With r²SCAN+rVV10, we obtain for Cs3Bi3S3Te2Se [Cm] a mean electron effective mass of 0.20 m_e.
With PBEsol, we obtain for orthorhombic Mg<sub>4</sub>Ag<sub>2</sub>InGaS<sub>8</sub> [Amm2, orthorhombic] a mean electron effective mass of 0.21 m_e.
Calculations on Ga4TeSe2S [Pm] with r²SCAN yield a mean electron effective mass of 0.26 m_e.
Calculations on trigonal CsRbZn<sub>2</sub>P<sub>2</sub> [P-3m1, trigonal] with HLE16 yield a mean electron effective mass of 0.19 m_e.